{"formula": "amorphous Al2O3 surface with an OH density of 7.2 nm⁻²", "case": "reaction O-H* + MoO2Cl2 → O-MoO2Cl* + HCl at a full inhibitor layer of butylamine (bound by BuNH2 + OH* → C4H10N* + H2O; 3.6 per nm²), less one molecule per cell,, surface cell area 1.11 nm²", "xc": "rev-vdW-DF2//r2SCAN+rVV10", "remark": "not checked against measurements; one patch of a glass that a learned potential made; the slab has a lower form", "ΔEr for forming the adsorbed products from the non-interacting reactants [eV]": -0.90}
{"formula": "the reaction CH2N* → HCN* + H* on Al-terminated γ-TiAl(110)", "xc": "RPBE//rev-vdW-DF2", "remark": "not checked against measurements", "reaction energy with each species adsorbed separately [eV]": -0.01}
{"formula": "reaction Si2* → 2 Si* on Ru/Si-terminated CsCl-type RuSi(110)", "xc": "rev-vdW-DF2", "remark": "not checked against measurements", "reaction energy with each species adsorbed separately [eV]": 0.32}
{"formula": "hydrogenated amorphous silicon carbide (SiC:H) with 42% H (modelled as Si40C44H60)", "case": "reaction Si-Si + HCl → Si-Cl + H-Si of one molecule with one Si-Si bond, at one 2.49 Å bond picked for a low product, with the attacked Si bonded to 1 H, 2 C and 1 Si, and the leaving Si to 3 C and 1 Si at angles of 98°, 107° and 135° to the bond", "xc": "r2SCAN+rVV10", "remark": "this method missed its lab check on reaction energies; the glass is a bond-switching model", "reaction energy ΔE referenced to the isolated molecule and the bare glass, negative if favorable [eV]": -0.97}